Computed values

Calculations on Bi2S2Sb in C2/m, monoclinic (biaxially strained by +3% in the (001) plane) with PBEsol yield a calculated band gap of 0.00 eV.
Calculations on BaMgZn5P2 in P4/mmm with optPBE-vdW yield a calculated band gap of 0.00 eV.
With LDA, we obtain for C3HClTe3 in P21/c, monoclinic (at a pressure of 6 GPa) a calculated band gap of 0.50 eV.
Calculations on KFeSe2 in C2/c (-1.5% biaxial strain in the (001) plane) with r2SCAN yield a calculated band gap of 1.02 eV.